According to rVV10, CdSn₂I₄Br₂ in C2/m has a mean distance from I to its 3 nearest neighbours of 3.164 Å and a mean distance from Br to its 3 nearest neighbours of 2.985 Å.
According to HSE06 hybrid DFT, Sn₄AsI₅ in C2/m has a mean distance from I to its 3 nearest neighbours of 3.210 Å.
At the r2SCAN+rVV10 level, Cd₂MnICl₅ in Cm shows a mean distance from I to its 3 nearest neighbours of 2.888 Å and a mean distance from Cl to its 3 nearest neighbours of 2.622 Å.